Computed values

Calculations on Pd4PtNb (P2/m) with HSE06 hybrid DFT yield a density of states N(E) averaged over approximately EF ± 0.4 eV of 0.450 states/eV per atom.
With r²SCAN+D3(BJ), we obtain for CuSbAs2 (I-42d) a density of states N(E) averaged over approximately EF ± 0.2 eV of 0.094 states/eV per atom.
With LMBJ, we obtain for Hg6S5Se (C222) a theoretical energy gap of 0.6 eV.
Calculations on Ag4Ti3 (I4/mmm) with r²SCAN+rVV10 yield a formation energy per atom of 0.0 eV per atom.